{"compound": "InYTe₂Cl₂", "system": "two-dimensional crystal", "method": "GGA-PBE", "average electron effective mass [m0]": 0.84}